C6H3ONCl4 [P-1] was studied in r2SCAN+rVV10, where its effective mass of electrons equals 3.80 mₑ.

Within r2SCAN+rVV10, C₁₆H₈F₃NS₃ [P1̄] is found to have an effective mass of electrons of 4.50 mₑ.

Within r2SCAN+U, La2NiCoO6 [P21/c] is found to have an effective mass of electrons of 1.00 mₑ.

Within r²SCAN, Ca₂Ti₆O₁₁N₂ [Cm] is found to have an effective mass of electrons of 1.50 mₑ.